Computed values

Calculations on a neutral Ga-on-Al antisite defect (GaAl) (site 1 of 3) in In4GaAl3N8 [Cm] (32 atoms per supercell, pure elements as reference) with SevenNet-l3i5+D3(BJ) (machine-learned potential) yield an E_form of 1.76 eV.

With DFT (PBEsol), we obtain for the (100) surface of Y2Zn2Al [P4/mbm] (10.4 Å film) a surface energy γ of 1.34 J/m^2.

With DFT-LDA, we obtain for Cd9Se3Te5S [P3] (far configuration) (remark: doubtful: it includes the strain energy of another functional's geometry) a pair interaction energy (negative = attractive) of -0.036 eV.

Calculations on a vanadium substitutional on Ti in Nb3TiC2Ge2 [P3m1] (on 1 of 4 sublattice sites) with DFT (PBEsol) yield a DOS within ~0.4 eV of EF of 0.471 states/eV per atom.

With MACE-MPA-0 (machine-learned potential), we obtain for V5W3 [Cmmm] a volume of 14.6 Å³ per atom.

Calculations on Li2CuAs [Cmcm] with r2SCAN meta-GGA yield a Hill-averaged shear modulus GH of 29.42 GPa, a Young's modulus (Voigt–Reuss–Hill average) of 71.87 GPa, a polycrystalline Poisson's ratio ν (Hill average) of 0.222, a speed of sound (longitudinal, polycrystalline) of 4.553 km/s, a transverse wave speed cT in a polycrystalline solid of 2.723 km/s and a θD from the mean sound velocity of 356.5 K.

Calculations on SrMgCu2Si2 [P-3m1] with DFT-LDA yield a DOS within ~0.4 eV of EF of 0.405 states/eV per atom.

With HSEsol, we obtain for a neutral H interstitial in TaNbC2 [P-1] (32-atom cell) a DOS within ~0.4 eV of EF of 0.260 states/eV per atom.